MoAg [#65], shear strain of +2.25% between the [010] and [100] directions by r2SCAN => minimum optical phonon frequency ω_min at the Γ point (imaginary modes negative) 66.06 cm^-1
ruthenium monosilicide (RuSi) [#198], at the lattice parameters of FeSi by r2SCAN => minimum optical phonon frequency ω_min at the Γ point (imaginary modes negative) 218.2 cm^-1